First-principles data

When FrAg2CuSe2 (C2/m, No. 12) is calculated with mBJ, the calculated smallest direct gap is 2.612 eV. When CaCuBi (P63mc) is calculated with PET-OMat-S (machine-learned potential), the formation energy is -0.46 eV/atom. We ran RPA@PBEsol on Ru2CoSn (F-43m) (remark: doubtful: it includes the strain energy of another functional's geometry) and found that its formation energy is 0.21 eV/atom. We ran HSE on Mg2TiO4 (Imma, No. 74) (at 12 GPa) and found that its lattice constant a is 5.748 Å, its lattice constant b is 11.81 Å, its lattice constant c is 8.222 Å, its density is 3.821 g/cm³, its mean distance to the nearest neighbour is 1.869 Å and its shortest distance from Mg to its first shell of neighbours is 1.998 Å. In experiments on Mg2TiO4 (spinel, Fd-3m) at ambient pressure, the density is 3.53 g/cm³ (X-ray density). We ran GGA-PBEsol on SrCd2F6 (C2/m, No. 12) and found that its mean electron effective mass is 0.57 m_e. We ran r²SCAN on Pb3Cd2Se5 (R-3m, No. 166) and found that its volume is 26.7 Å³/atom. We ran MACE-MPA-0 (machine-learned potential) on Co3Ni5 (P4/mmm, No. 123) and found that its bulk modulus is 220 GPa. We ran rVV10 on C6H6IP (P21/m) and found that its hole mass (harmonic mean over directions) is 2.693 m_e.